crystal & symmetry & case & theory & remark & result & experiment \\
\hline
CuCoSbAs & #156 & - & MACE-MPA-0 (machine-learned potential) & - & V/N 16.5 A^3/atom & - \\
RuCuAl4 & P4/nmm & (100) surface, 8.3 Å film & DFT-PBE & - & density of states N(E) averaged over approximately EF ± 0.2 eV 0.398 states/eV per atom & - \\
ZnPd₃ & #194 & - & DFT-PBE & - & E_form -0.30 eV per atom & - \\
SnZrSe₄ & #10 & freestanding sheet, thickness 1 layer & PBE+D3(BJ) & - & mean nearest-neighbour distance 2.697 angstrom; geometric thickness (center to center of the outermost atoms) 3.222 angstrom; a-axis length 3.738 angstrom; b 6.684 angstrom & - \\
SnCs₂BrI₅ & #107 & Sb at the Sn position (SbSn), 1/4 substitution & DFT-r2SCAN & doubtful: the moment doesn't fit the electron count, so bands are partly filled on this k-mesh & net spin magnetic moment per cell 0.750 μB; maximum spin magnetic moment on a single atom 0.094 μB & - \\
ordered MoS₀.₅Se₁.₅ & #156 & neutral Mo monovacancy (VMo) (next to 6 Se), 24-atom supercell at -1% (0001) epitaxial strain & GFN1-xTB (tight binding) & - & theoretical E_LUMO − E_HOMO 0.000 eV & - \\
ordered Si₀.₅Ge₀.₂₅Sn₀.₂₅ & #160 & (112̄0) slab, d_slab = 6.1 Å, hydrogen termination & DFT-PBE & - & VBM depth below vacuum 4.78 eV & - \\
spinel Cr₂CdSe₄ & - & - & DFT (LDA) & - & net spin moment 0.86 μB/atom & saturation moment per atom = 0.803 μB (spinel) \\